Calculated properties

At the r2SCAN level, YAlC₄ (I4₁/amd) shows a magnetic moment per atom of 0.00 μ_B/atom.

At the r2SCAN+rVV10 level, CsAlTi₂O₆ (P1̄) shows a magnetic moment per atom of 0.00 μ_B/atom.

According to r2SCAN+rVV10, CsTaSe₃ (P6₃mc) has a magnetic moment per atom of 0.00 μ_B/atom.

At the PBE level, LuMg₃Pt₃Sn₂ (Amm2) shows a magnetic moment per atom of 0.00 μ_B/atom.

At the PBE0 level, NaTl₂InF₆ (R3) shows a magnetic moment per atom of 0.00 μ_B/atom.

At the r2SCAN level, BaTh₂S₄ (I4̄2d) shows a magnetic moment per atom of 0.00 μ_B/atom.

According to PBE, EuOs₄B₄ (P4₂/nmc) has a magnetic moment per atom of 0.00 μ_B/atom.

According to r2SCAN+rVV10, NbSeBr (Imm2) has a magnetic moment per atom of 0.00 μ_B/atom.

At the r2SCAN level, YRh₂Al₃ (P6/mmm) shows a magnetic moment per atom of 0.00 μ_B/atom.

At the r2SCAN level, Li₃CuSbO₅ (P1̄) shows a magnetic moment per atom of 0.00 μ_B/atom.

According to r2SCAN+U, Li₂VTeO₆ (P1) has a magnetic moment per atom of 0.00 μ_B/atom.

According to r2SCAN, MnAg5O2 (R-3m) has a magnetic moment per atom of 0.00 μ_B/atom.